Simulation summary

Q: What does RPBE give for copper atom in place of aluminum at the Σ5 [001](310) symmetric tilt grain boundary in L12 Al<sub>3</sub>Sc (A = 1.06 nm² per solute) (remark: not checked against measurements)?
A: The E<sub>seg</sub>,min (from a substitutional site in bulk Al<sub>3</sub>Sc, negative if bound) is -0.56 eV.